DFT results

monoclinic InCuAgF6 (space group #15); r²SCAN+U; mean Bader atomic volume of silver: 20.4 Å3; mean Bader atomic volume of copper: 9.0 Å3; mean Bader atomic volume of indium: 11.5 Å3; mean Bader atomic volume of fluorine: 15.0 Å3
monoclinic Sn2PbBaTe4 (space group #10); r²SCAN+rVV10; mean Bader atomic volume of barium: 28.2 Å3; mean Bader atomic volume of lead: 29.6 Å3; mean Bader atomic volume of tin: 26.4 Å3; mean Bader atomic volume of tellurium: 43.0 Å3